We ran r2SCAN+rVV10 on HgAuAg (Ama2, orthorhombic) and found that its magnetic moment per atom is 0.00 Bohr magnetons per atom. When Nb₂Ta₁₃ (P4₂/mnm, tetragonal) is calculated with DFT-PBEsol, the magnetic moment per atom is 0.00 Bohr magnetons per atom.